Computed values

| Crystal | Space group | Method | Reflectance (450 nm) [%] | Reflectance (550 nm) [%] | Reflectance (633 nm) [%] | Reflectance (650 nm) [%] |
|---|---|---|---|---|---|---|
| CaHfSe3 | P63/mmc | r2SCAN+rVV10 | 33 | 32 | 28 | 27 |
| Y3Ni4Zn2 | Amm2 | DFT-r2SCAN | 53 | 58 | 61 | 61 |
| ScZrFeRu | F-43m | DFT-r2SCAN | 48 | 50 | 52 | 52 |
| Ca2AlSi3 | Imm2 | DFT-r2SCAN | 39 | 39 | 45 | 46 |
| Ta5Nb5Ir2 | C2/m | DFT-r2SCAN | 58 | 61 | 65 | 65 |
| Ba2SrCaAg | P4/mmm | DFT-r2SCAN | 44 | 57 | 68 | 69 |
| YPd4Pt | C2/m | DFT-r2SCAN | 53 | 58 | 59 | 59 |
| AgSn2 | I4/mmm | DFT-r2SCAN | 80 | 83 | 83 | 82 |
| In9GaBi2 | P4/mmm | DFT-r2SCAN | 83 | 82 | 83 | 84 |
| TiFeRuRh | F-43m | DFT-r2SCAN | 61 | 57 | 59 | 59 |
| TiMoZn4 | F-43m | DFT-r2SCAN | 56 | 56 | 57 | 58 |
| Tb5S7 | C2/m | DFT-r2SCAN | 20 | 15 | 14 | 14 |
| Nb2RhPd | P4/mmm | DFT-r2SCAN | 53 | 66 | 69 | 68 |
| Mg8PtIn2 | Immm | DFT-r2SCAN | 75 | 74 | 71 | 70 |
| Hf3NiZn2Al3 | P-62m | DFT-r2SCAN | 53 | 56 | 56 | 56 |
| La2Ru2Ge | C2/c | DFT-r2SCAN | 56 | 56 | 57 | 57 |
| Hf2CrZn | P4/mmm | DFT-r2SCAN | 50 | 50 | 51 | 51 |
| Fe2AlSi | P4/mmm | DFT-r2SCAN | 41 | 50 | 46 | 45 |
| CaAu3Al7 | R-3c | DFT-r2SCAN | 60 | 56 | 58 | 57 |
| YNi4Al8 | I4/mmm | DFT-r2SCAN | 52 | 49 | 49 | 49 |
| Y6Si2Te3Se | C2/m | r2SCAN+rVV10 | 31 | 32 | 36 | 36 |
| Zn5Ge | Cmmm | DFT-r2SCAN | 86 | 84 | 84 | 84 |
| Ti3Ta2Mo3 | Immm | DFT-r2SCAN | 54 | 57 | 59 | 59 |
| CaIrAlSi2 | I-4m2 | DFT-r2SCAN | 47 | 50 | 50 | 47 |